* defect chalcopyrite CdGa2S4 (I-4), +3% uniaxial strain along [100], other dimensions held: GGA-PBEsol energy difference ΔE with respect to the unstrained lattice 3.244 meV/atom, σ$_{uniaxial}$ (tensile > 0) 1.678 GPa
* rhombohedral AlF$_3$, +3% biaxial strain in the (0001) plane: GGA-PBE energy difference ΔE with respect to the unstrained lattice 3.881 meV/atom, half-trace of the in-plane stress tensor (compression negative) 1.729 GPa
* α-Rh$_2$O$_3$, +0.5% biaxial strain in the (10-10) plane: revTPSS calculated minimum direct band gap 1.047 eV; vs experiment: unstrained Rh2O3 (III, Pbca): band gap = 1.2 eV
* ReVS3Se (P3m1), lattice parameters set to WReS3Se values: rev-vdW-DF2 magnetic moment 0.15 μ_B/atom
* Mg$_2$HfGeO$_6$ (R3): PET-OMat-S+D3(BJ) (machine-learned potential) volume 10.6 A^3/atom
* ordered SrZr$_{0.5}$Hf$_{0.5}$O$_3$ (P4/mmm), on the lattice of Sr2ZrTiO6: GGA-PBE calculated band gap E$_g$ 3.59 eV
* chalcopyrite CdSnAs2 (I-42d): GGA-PBEsol bulk modulus B$_0$ 55 GPa
* Ga$_2$Al$_5$As$_5$Sb$_2$ (R3m): LDA calculated band gap E$_g$ 0.33 eV